{"formula": "the transition state of the gas-phase ligand exchange MoO2(acac)2 + AlCl3 → MoO2(acac)Cl + Al(acac)Cl2", "case": "singlet path; acac: acetylacetonate", "xc": "ωB97X-D3(BJ)", "Mo-O distance (breaking bond) [Å]": 2.66, "Mayer bond order of the scissile molybdenum–oxygen bond": 0.11, "Al-Cl distance (breaking bond) [Å]": 3.05, "Mayer bond order of the scissile aluminum–chlorine bond": 0.11, "distance between the Mo and Cl atoms of the bond being made [Å]": 2.34, "MBO of the forming Mo–Cl bond": 0.93}